Simulation summary

TlMgI<sub>3</sub> (Pnma, orthorhombic) / r²SCAN / magnetic moment: 0.00 μB per atom
NaLi<sub>3</sub>F<sub>4</sub> (Pm-3m, cubic) / r²SCAN / magnetic moment: 0.00 μB per atom
CsAuTe (Pmma, orthorhombic) / HSEsol / magnetic moment: 0.00 μB per atom
Hf<sub>11</sub>Ti<sub>35</sub>VSi (Pm, monoclinic) / r²SCAN / magnetic moment: 0.00 μB per atom
Ti<sub>5</sub>HgPbB<sub>8</sub> (P3m1, trigonal) / r²SCAN (remark: the magnetic order is undecided) / magnetic moment: 0.07 μB per atom
Sr<sub>4</sub>Ag<sub>6</sub>HgCd(AsO<sub>4</sub>)<sub>6</sub> (P-1, triclinic) / r2SCANh / magnetic moment: 0.00 μB per atom
Na<sub>4</sub>Mg<sub>3</sub>ZnH<sub>12</sub> (P-1, triclinic) / r²SCAN / magnetic moment: 0.00 μB per atom
Li<sub>3</sub>Sr<sub>5</sub>Ag<sub>2</sub>Te<sub>5</sub>F<sub>5</sub> (P2/c, monoclinic) / HSE / magnetic moment: 0.00 μB per atom
Sc2Th2CN3 (R-3m) / r²SCAN / magnetic moment: 0.00 μB per atom
NaZn5S5I (Pca21) / r2SCANh / magnetic moment: 0.00 μB per atom
La2PdGa (P21/m) / r²SCAN / magnetic moment: 0.00 μB per atom
MoO<sub>3</sub> (Cmcm, orthorhombic) / HSE / magnetic moment: 0.00 μB per atom
ScHfZrFe5Co (P-3m1) / r²SCAN / magnetic moment: 1.16 μB per atom
Li<sub>8</sub>BaPt<sub>4</sub> (I4/mmm, tetragonal) / r²SCAN / magnetic moment: 0.00 μB per atom
MgGaAlSnN<sub>4</sub> (P-42<sub>1</sub>c, tetragonal) / r²SCAN / magnetic moment: 0.00 μB per atom
Cu2CdGe3S8 (R-3m) / r²SCAN / magnetic moment: 0.00 μB per atom